DFT results

We ran PET-OMat-S+D3(BJ) (machine-learned potential) on SnSi5N8 in Pm (remark: without LO-TO splitting) and found that its highest Γ-point phonon frequency is 1065 1/cm. When CdZnSSe in P3m1 (2 GPa) is calculated with PET-OMAD-S (machine-learned potential) (remark: without LO-TO splitting), the highest Γ-point phonon frequency is 329 1/cm.